First-principles data

When Ti4Mn3Ga in P4/mmm, tetragonal is calculated with r²SCAN, the ε″ (interband, 3 eV) is 24 and the ε″ (interband, 5 eV) is 9.2. When CaLaPd2Cu2 in P-3m1 is calculated with r²SCAN, the ε″ (interband, 3 eV) is 12 and the ε″ (interband, 5 eV) is 5.7. When β-brass (CuZn) is calculated with r²SCAN, the ε″ (interband, 0.5 eV) is 0.12, the ε″ (interband, 0.75 eV) is 0.05, the ε″ (interband, 1 eV) is 0.03, the ε″ (interband, 1.25 eV) is 0.02, the ε″ (interband, 1.5 eV) is 0.02 and the ε″ (interband, 2 eV) is 0.02. When Mg2Pd3Ga in Cmmm, orthorhombic is calculated with r²SCAN, the ε″ (interband, 3 eV) is 5.8 and the ε″ (interband, 5 eV) is 5.7. When Ti2NiIr in Fmmm, orthorhombic is calculated with r²SCAN, the ε″ (interband, 3 eV) is 25 and the ε″ (interband, 5 eV) is 13. When Ba4Cu3Au in Pmm2 is calculated with r²SCAN, the ε″ (interband, 3 eV) is 6.7 and the ε″ (interband, 5 eV) is 3.0. We ran r2SCAN+rVV10 on NiTeSe in Cm and found that its ε″ (interband, 0.5 eV) is 48, its ε″ (interband, 0.75 eV) is 34, its ε″ (interband, 1 eV) is 43, its ε″ (interband, 1.25 eV) is 37, its ε″ (interband, 1.5 eV) is 29 and its ε″ (interband, 2 eV) is 21. We ran r²SCAN on Sr5Au2In in I4/mcm, tetragonal and found that its ε″ (interband, 0.5 eV) is 61, its ε″ (interband, 0.75 eV) is 36, its ε″ (interband, 1 eV) is 29, its ε″ (interband, 1.25 eV) is 21, its ε″ (interband, 1.5 eV) is 16 and its ε″ (interband, 2 eV) is 12. When YPdCu4 in F-43m, cubic is calculated with r²SCAN, the ε″ (interband, 3 eV) is 10 and the ε″ (interband, 5 eV) is 8.5. We ran r²SCAN on Ta2Nb3 in C2/m and found that its ε″ (interband, 0.5 eV) is 91, its ε″ (interband, 0.75 eV) is 24, its ε″ (interband, 1 eV) is 13, its ε″ (interband, 1.25 eV) is 12, its ε″ (interband, 1.5 eV) is 11 and its ε″ (interband, 2 eV) is 12. When FeRuIrGa in F-43m, cubic is calculated with r²SCAN, the ε″ (interband, 3 eV) is 21 and the ε″ (interband, 5 eV) is 8.2. We ran r²SCAN on Ca2In9Sn in P4/mmm, tetragonal and found that its ε″ (interband, 0.5 eV) is 188, its ε″ (interband, 0.75 eV) is 132, its ε″ (interband, 1 eV) is 88, its ε″ (interband, 1.25 eV) is 56, its ε″ (interband, 1.5 eV) is 36 and its ε″ (interband, 2 eV) is 15. We ran r²SCAN on Cu3Zn in P63/mmc, hexagonal and found that its ε″ (interband, 0.5 eV) is 9.4, its ε″ (interband, 0.75 eV) is 5.9, its ε″ (interband, 1 eV) is 9.6, its ε″ (interband, 1.25 eV) is 27, its ε″ (interband, 1.5 eV) is 18 and its ε″ (interband, 2 eV) is 7.2. We ran r²SCAN on BaPt2Ga2 in P4/nmm and found that its ε″ (interband, 3 eV) is 8.2 and its ε″ (interband, 5 eV) is 5.5. We ran r²SCAN on AuSn4Sb in Cmcm, orthorhombic and found that its ε″ (interband, 0.5 eV) is 144, its ε″ (interband, 0.75 eV) is 103, its ε″ (interband, 1 eV) is 77, its ε″ (interband, 1.25 eV) is 60, its ε″ (interband, 1.5 eV) is 44 and its ε″ (interband, 2 eV) is 23. We ran r²SCAN on ZrPdAgAl in F-43m, cubic and found that its ε″ (interband, 0.5 eV) is 13, its ε″ (interband, 0.75 eV) is 30, its ε″ (interband, 1 eV) is 34, its ε″ (interband, 1.25 eV) is 28, its ε″ (interband, 1.5 eV) is 22 and its ε″ (interband, 2 eV) is 12.